Simulation summary

Q: What does DFT-r2SCAN give for Si at the Σ5 (001) twist grain boundary in bcc Mo (substituting for Mo 1.2 Å from the boundary plane, one solute atom per 0.99 nm²) (remark: this method missed its lab check)?
A: The dopant or impurity segregation energy, bulk Mo substitutional site as zero (negative if trapped) is -0.31 eV.